Calculated properties

B2BaHfO6 (R-3c, No. 167) by SevenNet-l3i5 (machine-learned potential) → lowest optical phonon at the zone centre (negative if imaginary) 47.38 cm⁻¹
ZnCdSn2P3Sb (P1) by GGA-PBEsol → formation energy -0.08 eV per atom